Simulation summary

compound; symmetry; theory; density of states within about 0.2 eV of the Fermi level [states/eV per atom]; mean Fermi velocity [10⁵ m/s]; shear modulus (Hill average) [GPa]; Young's modulus (Hill average) [GPa]; elastic constant C11 [GPa]; elastic constant C12 [GPa]
LuPd₂Ag; No. 123; HISS; 0.275; 3.649; 48.53; 128.4; 175.4; 85.65